Calculations on the reaction Si2H6(g) → SiH3* + SiH3* (dissociative adsorption) at neighbouring atoms of two dimers in one row (bare Si and bare Si) on H/Si(001)-(2×1), H-covered everywhere but the reaction site (2.36 nm² slab cell) with rev-vdW-DF2//r2SCAN+rVV10 (remark: not checked against measurements) yield an adsorption energy of the reactant before it reacts (negative values mean binding) of -0.43 eV and an energy of the product relative to the separated reactants of -2.75 eV.

Calculations on the reaction O-Mo(NtBu)2(NMe2)* + H2O → O-Mo(NtBu)2(OH)* + HNMe2 (co-reactant's ligand exchange; following O-H* + Mo(NtBu)2(NMe2)2 → O-Mo(NtBu)2(NMe2)* + HNMe2; the grafted Mo is bonded to one O of the surface) on hydroxylated (101) surface of α-cristobalite SiO2, 4.9 OH nm⁻², all single silanols (1.63 nm² slab cell) with r2SCAN+rVV10 (remark: not checked against measurements) yield an adsorption energy of the reactant before it reacts (negative values mean binding) of -0.75 eV, an E(separated products) − E(separated reactants) of 0.03 eV, a reaction energy for the lowest-energy site found, between separated reactants and separated products of -0.03 eV, a reaction energy from separated reactants to adsorbed products, before desorption of -0.82 eV and an energy of desorption of the gaseous product of 0.85 eV.

Calculations on the reaction SiH2Cl2(g) → SiH2Cl* + Cl* (dissociative adsorption) at the two atoms of one dimer (bare Ge and bare Ge) on otherwise H-covered Ge(001)-2×1 (2.56 nm² cell) with HSE06-D3(BJ)//r2SCAN+rVV10 with a ωB97M-V cluster correction (remark: not checked against measurements) yield an adsorption energy of the reactant before it reacts (negative values mean binding) of -0.57 eV and an energy of the product relative to the separated reactants of -1.69 eV.

Calculations on the reaction BH3(g) → BH2* + H* (dissociative adsorption; BH2 goes to the Ge atom and H to the Si atom) at two bonded surface atoms (bare Si and bare Ge) on otherwise hydrogen-terminated Si(110) surface (1.25 nm² slab cell) with HSE06-D3(BJ)//r2SCAN+rVV10 with a CCSD(T) cluster correction (remark: not checked against measurements) yield an adsorption energy of the reactant before it reacts (negative values mean binding) of -1.45 eV and an energy of the product relative to the separated reactants of -1.87 eV.

With r2SCAN+rVV10, we obtain for the ligand transfer F* + Al(CH3)3 → CH3* + AlF(CH3)2, which hands CH3 to a top Si atom (originally bonded to 3 N and 1 F) on β-Si3N4(0001) with 6.0 F and 6.0 NH per nm² (1.50 nm² cell) (remark: not checked against measurements) a ΔE_ads before reaction (negative if bound) of -0.73 eV, an energy of reaction between the separated reactants and the separated products of -0.38 eV, a reaction energy from the separated reactants to the adsorbed products, before desorption of -0.95 eV and a ΔE_des of the gaseous product of 0.57 eV.

With HSE06-D3(BJ)//r2SCAN+rVV10, we obtain for the reaction O-H* + SiMe3(OMe) → O-SiMe3* + MeOH (first ligand exchange) on hydroxylated monoclinic HfO2(-111) surface with terminal and bridging OH densities of 2.3 and 2.3 nm⁻², respectively (1.31 nm² slab cell) (remark: not checked against measurements) an adsorption energy of the reactant before it reacts (negative values mean binding) of -1.41 eV, an E(separated products) − E(separated reactants) of -0.16 eV, a reaction energy for the lowest-energy site found, between separated reactants and separated products of -0.70 eV, a reaction energy from separated reactants to adsorbed products, before desorption of -1.25 eV and an energy of desorption of the gaseous product of 1.09 eV.

Calculations on the reaction H2O(g) → OH* + H* (dissociative adsorption; OH goes to the Al adatom and H to the N rest atom) at an adatom and the nearest rest atom (bare Al and bare N) on clean AlN(000-1)-(2×2) with Al adatoms (1.00 nm² slab cell) with rev-vdW-DF2//r2SCAN+rVV10 (remark: not checked against measurements) yield an adsorption energy of the reactant before it reacts (negative values mean binding) of -1.31 eV and an energy of the product relative to the separated reactants of -3.54 eV.

With r2SCAN+rVV10, we obtain for the reaction N2(g) → N2* (addition to dangling bonds; one N atom bonds to each site) at an atom of a step's edge and the lower terrace's nearest (bare C and bare Si) on 4H-SiC(0001) with bilayer-height steps and H termination away from the reaction site (2.62 nm² slab cell) (remark: not checked against measurements; one of the step's bonds has already formed) an adsorption energy of the reactant before it reacts (negative values mean binding) of -0.54 eV.